bare (100) face of TiN, Cl atom (bonded to Ta) of intact adsorbed TaCl5, coverage 0.86 per nm² by r²SCAN ΔSCF on r²SCAN+rVV10 geometries (remark: not checked against measurements; a charge-transfer final state, so the main line may lie higher) -> ΔE_B(Cl 2p3/2) + Φ(adsorbate-free surface), relative to the average over 5 Cl bonded to Ta in gaseous TaCl5 -5.32 eV, final-state (screening) part of the Cl 2p3/2 shift (relative to Cl bonded to Ta in gaseous TaCl5, a mean over 5 such atoms, after adding the adsorbate-free surface's work function) -1.81 eV
bixbyite indium(III) oxide (Ia-3), Br_O defect, net spin 1 μB at charge +2 and 0 μB at charge +1 by DD-r²SCAN (remark: from an extrapolated curve; such barriers missed their lab check, and real ones can be far lower) -> electron capture barrier from Marcus theory (initial charge state +2) 0.43 eV
amorphous InGaZnO4, O atom (bonded to 2 Ga and 1 Zn; 3.43 Å from the defect) at an O vacancy with one H 2.7 Å away (charge -1; as H on metal; the missing O was bonded to 1 In and 2 Zn; the metals nearest to the vacant site are Zn at 1.2 Å, Zn at 1.8 Å, In at 2.3 Å, Ga at 2.9 Å and Ga at 2.9 Å) by r²SCAN (remark: not checked against measurements; a learned potential made the glass; metals trap two of the electrons, and in HSE06 such forms are almost never as stable as charge +1; without the cell's charged background, about 0.2 eV higher per unit of positive charge; with the core hole its sign may differ) -> ΔE_B(O 1s, initial state) with respect to the pristine-film O average -0.20 eV, initial-state O 1s core-level binding energy shift relative to the same atom in the defect-free structure -0.16 eV
reaction AlH3(N(CH3)3)* → AlH2(N(CH3)3)* + H* on Rh(111) precovered with 1.9 acac per nm², 1.57 nm² cell, acac: acetylacetonate by harmonic transition-state theory on RPBE//rev-vdW-DF2 (remark: may be too fast, as any rise to the separated fragments isn't counted) -> log10(s_r) at 300 °C, with s_r the reactive sticking coefficient without blocking by the layer 0.0
a-In–Ga–Zn–O with cation ratio In:Ga:Zn = 1:2:1, Ga atom (bonded to 4 O; 3.32 Å from the defect) at interstitial H (charge +1; as a hydroxyl; nearest metals Ga at 2.4 Å, Zn at 2.6 Å, Ga at 2.7 Å, Ga at 3.3 Å and In at 3.4 Å) by LAK on r²SCAN geometries (remark: such values missed their lab check; a learned potential made the glass; the sign means little, as η is near 1) -> ⁷¹Ga QCC (C_Q) -11.5 MHz
one hydrogen atom introduced into the amorphous Ti47N33O20 structure, mean over cells, without zero-point energy by PBEsol on rescaled r²SCAN geometries (remark: not checked against measurements; a learned potential made the glass) -> solution energy per atom at the most stable site relative to H2 gas -0.62 eV
the gas-phase dissociative electron attachment e⁻ + InMe2(iPr-amd) → InMe(iPr-amd)⁻ + CH3, iPr-amd: N,N'-diisopropylacetamidinato by PBE0-D3(BJ)//ωB97X-D3(BJ) (remark: not checked against measurements) -> thermochemical threshold E_th(0 K) 1.54 eV
C (Fd-3m), Si on C's site next to a vacancy of C, charge -1, spin 1/2, about C2h symmetry, nucleus: C with 4 C at 1.52 to 1.56 Å, 1.52 Å from the atom with the most spin, mean of 4 alike by r²SCAN on HSE06 geometries (remark: in a test radical the isotropic part was over 25% off the all-electron value) -> carbon-13 contact hyperfine coupling -4.19 MHz, ¹³C anisotropic hyperfine parameter b (A∥ = a + 2b) 2.07 MHz